Calculated properties

crystal, space group, system, theory, remark, vacuum work function [eV]
MnCoSe2, P-4m2, "atomically thin sheet, N = 3 layers", MVS, doubtful, 5.48
Zr3VS8, R-3m, "atomically thin sheet, N = 2 layers", rVV10, -, 6.08